| compound | symmetry | functional | remark | maximum spin magnetic moment on a single atom [μB] |
|---|---|---|---|---|
| YFeGeO5 | P1 | PBE+U | - | 4.170 |
| NiMn | R-3m | PBE | doubtful | 0.838 |
| La3Ni5P | Imma | PBE | - | 0.000 |
| Eu6Ag6As17 | I-43m | PBE+U | - | 6.730 |